Crystal, Space group, Theory, Remark, Result
rhombohedral Sn2Pd3Mg2, "R3m, rhombohedral", DFT-r2SCAN, -, resistivity times mean free path along worst axis 14.6 ×10⁻¹⁶ Ω m²
WRe3Be8, P3m1, DFT-r2SCAN, -, states at Fermi level with spin-orbit coupling 0.25 per eV per atom
rhombohedral RhCu3O6, "R3, rhombohedral", DFT-r2SCAN, -, effective density of valence states at 300 K 2e+20 per cm³; distance to the next valence band of its spin 0.18 eV; distance to the valence top of the other spin 0.05 eV
monoclinic Au7Mg3, "C2/m, monoclinic", DFT-r2SCAN, -, mean interband ε2 from 800 to 2500 nm 42
monoclinic Al3Cu7, "C2/m, monoclinic", DFT-r2SCAN, "metallic, and in good metals electrons carry most of the heat", bulk over shear modulus 3.13; longitudinal sound speed 5.44 km/s; transverse sound speed 2.58 km/s; mean sound speed 2.90 km/s; Debye temperature 374 K; minimum lattice thermal conductivity 1.1 W/(m K)
NiCr2S4, C2/m, DFT-HSE06, -, theoretical least direct gap 1.64 eV
orthorhombic PtPd4Mn3, "Cmmm, orthorhombic", DFT-r2SCAN, "metallic, and in good metals electrons carry most of the heat", bulk over shear modulus 2.36; longitudinal sound speed 4.73 km/s; transverse sound speed 2.46 km/s; mean sound speed 2.76 km/s; Debye temperature 334 K; minimum lattice thermal conductivity 0.89 W/(m K)
monoclinic Zn3Mo2Ti4C3, "C2/c, monoclinic", DFT-r2SCAN, -, states at the Fermi level 0.69 per eV per atom